According to r2SCAN meta-GGA, ScPtZnIn (F-43m) has an E_form of -0.72 eV atom⁻¹.
According to r2SCAN+rVV10, Cs2MgZnCl6 (R-3m) has an E_form of -2.10 eV atom⁻¹.
At the r2SCAN meta-GGA level, HoTl3 (Pm-3m) shows an E_form of -0.28 eV atom⁻¹.
According to r2SCAN meta-GGA, MgV2Ir3 (P4/mmm) has an E_form of -0.55 eV atom⁻¹.
According to r2SCAN meta-GGA, Ti2Fe21B6 (Fm-3m) has an E_form of -0.21 eV atom⁻¹.
According to r2SCAN meta-GGA, Ba2Pd6GaSi (C2/m) has an E_form of -0.69 eV atom⁻¹.
According to r2SCAN+rVV10, SrAuAs (P-6m2) has an E_form of -1.04 eV atom⁻¹.
At the r2SCAN+rVV10 level, Ba2MgNpS5 (Cmc2_1) shows an E_form of -2.11 eV atom⁻¹.